DFT results

Compound	Symmetry	Case	Functional	Remark	Result
CuGaI4	I-4	+1.5% biaxial strain in the (001) plane	DFT (PBE)	doubtful	hole mass (harmonic mean over directions) 1.586 m_e
NbTaLi2O6	#146	-	DFT (PBE)	-	hole mass (harmonic mean over directions) 1.900 m_e
Au2GeS3	#9	-	optB88-vdW	-	hole mass (harmonic mean over directions) 0.404 m_e
ordered Cd0.2Zn0.8O	#119	-	r2SCAN meta-GGA	-	hole mass (harmonic mean over directions) 0.411 m_e
AsI3	#148	-	PBEsol+D3(BJ)	-	hole mass (harmonic mean over directions) 1.165 m_e
ordered Sc0.5In0.5N	#31	+1.6% uniaxial strain parallel to [001]	DFT-LDA	-	hole mass (harmonic mean over directions) 1.028 m_e; energy relative to the unstrained cell 0.895 meV/atom; uniaxial stress, positive in tension 1.282 GPa
LiAsSe2	R-3m	-	DFT (PBEsol)	doubtful	hole mass (harmonic mean over directions) 0.304 m_e
Pb2TiSnO6	Pmm2	-	DFT (PBEsol)	-	hole mass (harmonic mean over directions) 0.565 m_e
NbVO5	Cm	+3% biaxial strain in the (001) plane, other dimensions held	LAK	-	hole mass (harmonic mean over directions) 2.270 m_e
Ti2ZrPb3O9	#65	pressurized to 2 GPa	r2SCAN meta-GGA	doubtful	hole mass (harmonic mean over directions) 0.501 m_e
GaPSe4	#82	biaxial ε∥ = -2.4%, (001) plane	DFT (PBE)	-	hole mass (harmonic mean over directions) 0.673 m_e; energy relative to the unstrained cell 1.843 meV/atom; mean in-plane stress, positive in tension -0.406 GPa
TiZrPb2O6	#38	-2% uniaxial strain parallel to [100]	vdW-DF-C09	doubtful	hole mass (harmonic mean over directions) 0.553 m_e
ordered WS0.25Se1.75	#156	biaxial ε∥ = -1.2%, (0001) plane	GFN1-xTB (tight binding)	doubtful	hole mass (harmonic mean over directions) 1.210 m_e
LiCH3O3	#33	biaxial ε∥ = -1.5%, (001) plane	PBEsol+D3	-	hole mass (harmonic mean over directions) 4.828 m_e
ordered Ge0.25Si0.75O2	#5	-	optB88-vdW	-	hole mass (harmonic mean over directions) 2.165 m_e
NbTaNa2O6	#38	-	DFT-LDA	-	hole mass (harmonic mean over directions) 4.180 m_e
SnHfO4	#65	biaxial ε∥ = +1.6%, (100) plane	AM05	-	hole mass (harmonic mean over directions) 1.781 m_e; energy relative to the unstrained cell 9.928 meV/atom; mean in-plane stress, positive in tension 7.667 GPa
thortveitite (Sc2Si2O7)	-	(001) biaxial strain, ε∥ = +2%, ε⊥ = 0	DFT (PBEsol)	doubtful	hole mass (harmonic mean over directions) 2.977 m_e
ordered SnS0.25Se0.75	#6	-	GLLB-SC	-	hole mass (harmonic mean over directions) 0.390 m_e
MoSTe	#160	-	PBE+D2	-	hole mass (harmonic mean over directions) 0.896 m_e
SnGeSSe	-	2D form	DFT (PBEsol)	-	hole mass (harmonic mean over directions) 0.196 m_e
AuLiI4	#14	biaxial ε∥ = +1.5%, (001) plane	LAK	-	hole mass (harmonic mean over directions) 0.891 m_e
SnSi4C5	Imm2	-0.5% biaxial strain in the (001) plane	GFN1-xTB (tight binding)	doubtful	hole mass (harmonic mean over directions) 0.842 m_e
ordered WSe1.5Te0.5	#156	-	DFT-LDA	-	hole mass (harmonic mean over directions) 1.053 m_e